DFT results

At the r²SCAN+rVV10 level, a bilayer of GaSe-type GaInS2 (S-In-Ga-S from the bottom) on PtSe2 with its upper layer shifted 1/6 of the cell's long diagonal from AbC CaaC stacking (bottom-up site labels, anion sites upper case, layers lattice-matched by strain, AbC AbbA located at 1/3) (remark: not checked against measurements) shows an energy relative to AbC AbbA stacking of 45.47 meV per unit cell, an interlayer distance between facing atomic planes of 3.494 angstrom and an electrostatic potential jump from the vacuum below to the vacuum above of 440.3 mV.

At the r²SCAN+rVV10 level, a parallel bilayer of GaSe-type AlSe on ZrS2 with its upper layer shifted 7/12 of the cell's long diagonal from AbC CaaC stacking (sites lettered from the bottom, anions in capitals, strained to a common lattice, AbC AbbA is at 1/3) (remark: not checked against measurements) shows an energy relative to AbC AbbA stacking of 15.86 meV per unit cell, an interlayer distance between facing atomic planes of 3.279 angstrom and an electrostatic potential jump from the vacuum below to the vacuum above of 79.3 mV.